{"compound": "Nb₂NiRuSn₂", "space_group": "I-42d", "method": "r2SCAN meta-GGA", "remark": "signs depend on the cell's orientation", "piezoelectric polarisation per unit strain, e14 [C/m2]": 1.12, "piezoelectric polarisation per unit strain, e36 [C/m2]": 1.16}
{"compound": "Al2TiO5", "space_group": "Cmc21", "method": "r2SCAN meta-GGA", "remark": "signs depend on the cell's orientation", "piezoelectric polarisation per unit strain, e15 [C/m2]": -0.01, "piezoelectric polarisation per unit strain, e24 [C/m2]": 0.26, "piezoelectric polarisation per unit strain, e31 [C/m2]": 0.26, "piezoelectric polarisation per unit strain, e32 [C/m2]": -0.82, "piezoelectric polarisation per unit strain, e33 [C/m2]": -0.09}
{"compound": "Al₁₀Si₂O₁₉", "space_group": "Pm", "method": "r2SCAN meta-GGA", "remark": "signs depend on the cell's orientation", "piezoelectric polarisation per unit strain, e11 [C/m2]": 0.01, "piezoelectric polarisation per unit strain, e12 [C/m2]": -0.02, "piezoelectric polarisation per unit strain, e13 [C/m2]": 0.03, "piezoelectric polarisation per unit strain, e15 [C/m2]": -0.02, "piezoelectric polarisation per unit strain, e24 [C/m2]": 0.21, "piezoelectric polarisation per unit strain, e26 [C/m2]": -0.06}
{"compound": "LaRhSbO6", "space_group": "P312", "method": "PBEsol+U", "remark": "signs depend on the cell's orientation", "piezoelectric polarisation per unit strain, e14 [C/m2]": 0.10, "piezoelectric polarisation per unit strain, e22 [C/m2]": -0.33}